compound	space group	system	method	remark	substitution energy [eV]
Mg2Pt intermetallic	I4/mcm	Mn dopant on a Mg site (MnMg), 1 in every 16 substituted	r²SCAN	-	0.5
YRh3Cu2	P6/mmm	Hf substituting for Y, 1 in 6	r²SCAN	doubtful: the cell's symmetry or starting geometry may have kept it from a lower structure	1.5
hafnium chromium arsenide HfCrAs	P31m	Fe dopant on a Cr site (FeCr), 1 in every 9 substituted	SOGGA	doubtful: it includes the strain energy of another functional's geometry	-0.4
cesium cobalt selenide CsCo2Se2	I4/mmm	I dopant on a Se site (ISe), 1 in every 10 substituted	BEEF-vdW	doubtful: it includes the strain energy of another functional's geometry	1.0
MgLaNO	Pca21	Sb substituting for Mg, 1 in 8	r²SCAN	-	5.0
IrRh2Pt intermetallic	P4/mmm	Au dopant on a Rh site (AuRh), 1 in every 16 substituted	HSE	doubtful: it includes the strain energy of another functional's geometry	1.0
Mo3S6Se2Ta	P-6m2	Cl dopant on a Se site (ClSe), 1 in every 8 substituted	r²SCAN+D3(BJ)+SOC	doubtful: it includes the strain energy of another functional's geometry	-1.3
cadmium mercury zinc telluride CdHg2ZnTe4	P-42m	Ag dopant on a Zn site (AgZn), 1 in every 4 substituted	SOGGA11	-	1.2
Mg2ZrFeRh4 intermetallic	P4/mmm	Li dopant on a Mg site (LiMg) (site 1 of 2), 1 in every 8 substituted	r²SCAN+rVV10	doubtful: it includes the strain energy of another functional's geometry	0.8
Al3As2GaN2	P3m1	Ge dopant on an As site (GeAs) (next to 4 Al), 1 in every 8 substituted	vdW-DF-cx	doubtful: it includes the strain energy of another functional's geometry	1.0
hafnium niobium nitride Hf3NbN4	R-3m	Bi dopant on a Nb site (BiNb), 1 in every 4 substituted	SevenNet-0 (machine-learned potential)	-	5.2
W2MoAl	P42/mmc	In substituting for Al, 1 in 8	PET-OMAD-S (machine-learned potential)	-	1.8
beta-mercury sulfide	F-43m	N dopant on a S site (NS), 1 in every 16 substituted	HSE	-	4.4
spinel nickel germanate	-	Sc dopant on a Ni site (ScNi), 1 in every 8 substituted	GAM	doubtful: it includes the strain energy of another functional's geometry	-5.8
cobalt copper fluoride CoCuF6	R-3	Rh dopant on a Co site (RhCo), 1 in every 4 substituted	r²SCAN	doubtful: the reference from which the result counts may be unsound	1.1
MgSn4Se5	C2/m	As substituting for Se (site 2 of 3), 1 in 15	HSE	doubtful: the cells may differ in a second way, such as a distortion that only some of them made, so their differences needn't come from the stated change	1.0
β-copper tetraborate	-	Si dopant on a B site (SiB) (site 2 of 2), 1 in every 16 substituted	GGA-PBEsol	-	-0.4
NbWAl10 intermetallic	P312	Si dopant on an Al site (SiAl) (site 2 of 5), 1 in every 40 substituted	PET-OMat-S (machine-learned potential)	-	0.5
YSc2GaN4	Pm	Mg substituting for Sc (site 2 of 2), 1 in 8	PET-OMat-S (machine-learned potential)	-	2.9
α-SrSiO3	C2/c	Au substituting for Si (site 2 of 2), 1 in 6	r²SCAN	-	11.8
cobalt nickel boride Co5NiB2	Pmn21	C dopant on a B site (CB) (site 2 of 2), 1 in every 8 substituted	HSE	doubtful: it includes the strain energy of another functional's geometry	1.3
TaSn3SSe7	P3m1	Nb substituting for Ta, 1 in 4	r²SCAN+D3(BJ)	-	-0.2
Ba2GaSn6 intermetallic	Fm-3m	Si dopant on a Ga site (SiGa), 1 in every 4 substituted	r²SCAN	-	1.0
zirconium cobalt silicide ZrCoSi	Pnma	Ga dopant on a Si site (GaSi), 1 in every 8 substituted	GGA-PBEsol	-	1.1